Calculated properties

Within r2SCAN with HSE06 band edges, Se on the P site (Se_P) in yttrium phosphide YP5 (P21/m) (4f position, fractional coordinates 0.29, 0.53, 0.4, optimal growth conditions for forming this defect) (remark: further charges may be stable) is found to have a ΔEf(q = +1) with the Fermi energy at the VBM of 0.58 eV and a ΔEf(q = 0) with the Fermi energy at the VBM of 1.25 eV.
Within r2SCAN with HSE06 band edges, Cl on the O site (Cl_O) in BaMgO7Te2 (Ama2) (growth environment most conducive to this defect, lattice site 8c (0.01, 0.34, 0.81)) is found to have a ΔEf(q = +1) with the Fermi energy at the VBM of -0.10 eV, a ΔEf(q = 0) with the Fermi energy at the VBM of 2.85 eV and a ΔEf(q = -1) with the Fermi energy at the VBM of 5.26 eV.
N on the S site (N_S) in Ba3S7Sb2 (C2/c) (8f (0.05, 0.25, 0.18), growth conditions giving the lowest defect formation energy) was studied in r2SCAN+rVV10 with HSE06 band edges, where its ΔEf(q = +1) with the Fermi energy at the VBM equals 2.19 eV, its ΔEf(q = 0) with the Fermi energy at the VBM equals 3.07 eV and its ΔEf(q = -1) with the Fermi energy at the VBM equals 4.93 eV.
A H interstitial defect (H_i) in strontium zinc bismuth phosphide Sr2ZnBiP (P21/m) (at the chemical potential limit most favorable to the defect) was studied in r2SCAN+rVV10 with HSE06 band edges, where its ΔEf(q = +1) with the Fermi energy at the VBM equals 0.97 eV, its ΔEf(q = 0) with the Fermi energy at the VBM equals 0.97 eV and its ΔEf(q = -1) with the Fermi energy at the VBM equals 0.98 eV.
A Ta monovacancy (V_Ta) in calcium bismuth tantalum oxide CaBi2Ta2O9 (Cmc21) (at the chemical potential limit most favorable to the defect) was studied in r2SCAN with HSE06 band edges, where its ΔEf(q = +3) with the Fermi energy at the VBM equals 3.20 eV, its ΔEf(q = +2) with the Fermi energy at the VBM equals 4.17 eV, its ΔEf(q = 0) with the Fermi energy at the VBM equals 6.09 eV, its ΔEf(q = -1) with the Fermi energy at the VBM equals 7.41 eV, its ΔEf(q = -2) with the Fermi energy at the VBM equals 9.02 eV and its ΔEf(q = -5) with the Fermi energy at the VBM equals 14.50 eV.
Within r2SCAN+rVV10 with HSE06 band edges, Te on the As site (Te_As) in barium strontium arsenide Ba2SrAs4 (Fdd2) (16b (0.09 0.33 1.0), allowed μi giving the lowest defect E_form) is found to have a ΔEf(q = +1) with the Fermi energy at the VBM of 0.37 eV, a ΔEf(q = 0) with the Fermi energy at the VBM of 0.93 eV and a ΔEf(q = -1) with the Fermi energy at the VBM of 1.77 eV.
Within r2SCAN with HSE06 band edges, P on the N site (P_N) in cubic Cu3N (host decomposition products as atomic reservoirs) is found to have a ΔEf(q = 0) with the Fermi energy at the VBM of 2.35 eV.
An O monovacancy (v_O) in strontium bismuth vanadium oxide Sr2BiV3O11 (P-1) (Wyckoff position 2i (0.47, 0.66, 0.41), at the chemical potential limit that most favours the defect) was studied in r2SCAN with HSE06 band edges (remark: further charges may be stable), where its ΔEf(q = +2) with the Fermi energy at the VBM equals -4.46 eV and its ΔEf(q = +1) with the Fermi energy at the VBM equals -1.79 eV.